{"formula": "SbTeBr", "sg": "C2/m, no. 12", "case": "Bi replacing Te, sublattice concentration 1/12", "xc": "M11", "remark": "doubtful", "net spin moment of the cell [μB]": 0.000, "largest spin moment on one atom [μB]": 0.000}
{"formula": "BaZnCl4 (001)", "sg": "Pbcn, no. 60", "case": "6.8-Å-thick slab", "xc": "HSE12", "computed smallest direct gap [eV]": 6.651}
{"formula": "PtAg3", "sg": "C2/m, no. 12", "xc": "GGA-PBEsol", "volume [Å³ per atom]": 16}
{"formula": "Rh2Si", "sg": "Pnma, no. 62", "case": "Ga replacing Si, sublattice concentration 1/8", "xc": "r²SCAN", "substitution energy [eV]": 0.8}
{"formula": "Ga3PAs2 (110)", "sg": "C222_1, no. 20", "case": "5.3-Å-thick slab", "xc": "HSE", "remark": "doubtful: the cells may differ in a second way, such as a distortion that only some of them made, so their differences needn't come from the stated change", "computed smallest direct gap [eV]": 2.052}
{"formula": "Np2Ni2In (100)", "sg": "P4/mbm, no. 127", "case": "7.0-Å-thick slab", "xc": "r²SCAN", "remark": "not the ground state", "work function [eV]": 3.1}
{"formula": "Hf3Co2Zn3 (10-10)", "sg": "P-62m, no. 189", "case": "17.4-Å-thick slab", "xc": "GGA-PBEsol", "surface energy [J/m²]": 2.4}
{"formula": "ordered CoGa0.5Al0.5 (110)", "sg": "Fm-3m, no. 225", "case": "4.0-Å-thick slab", "xc": "MVS", "density of states within about 0.2 eV of the Fermi level [states/eV per atom]": 1.363, "spin polarisation near the Fermi level [%]": -72.25, "largest spin moment on one atom [μB]": 1.561}
{"formula": "Ag4AuSn", "sg": "C2/m", "xc": "WC", "density of states within about 0.4 eV of the Fermi level [states/eV per atom]": 0.288}
{"formula": "Fe2Si (11-20)", "sg": "P-3m1, no. 164", "case": "7.8-Å-thick slab", "xc": "HSE", "density of states within about 0.2 eV of the Fermi level [states/eV per atom]": 0.275, "spin polarisation near the Fermi level [%]": 1.97, "largest spin moment on one atom [μB]": 3.154}
{"formula": "Ba2CdH6", "sg": "I4/mmm, no. 139", "xc": "AM05", "computed widest gap near the Fermi level [eV]": 1.095, "computed gap between filled and empty levels [eV]": 1.095}
{"formula": "ordered Mg0.5Hg0.5Te (11-20)", "sg": "P3m1, no. 156", "case": "4.6-Å-thick slab", "xc": "PET-MAD-S 1.6 (machine-learned potential)", "surface energy [J/m²]": 0.2}
{"formula": "NbCo2", "sg": "Fd-3m, no. 227", "xc": "MS-B86bl", "density of states within about 0.4 eV of the Fermi level [states/eV per atom]": 1.403}
{"formula": "Be2Y2SiO7", "sg": "P-42_1m, no. 113", "case": "neutral antisite Be on the Si sublattice, 48 atoms per supercell", "xc": "r²SCAN", "net spin moment of the cell [μB]": 2, "largest spin moment on one atom [μB]": 0.275}
{"formula": "Ba2Mg2Ga (001)", "sg": "C2/c, no. 15", "case": "11.2-Å-thick slab", "xc": "HISS", "density of states within about 0.2 eV of the Fermi level [states/eV per atom]": 0.541}
{"formula": "PdCuZnAl (110)", "sg": "P4mm, no. 99", "case": "12.9-Å-thick slab", "xc": "rev-vdW-DF2", "remark": "doubtful", "density of states within about 0.2 eV of the Fermi level [states/eV per atom]": 0.311}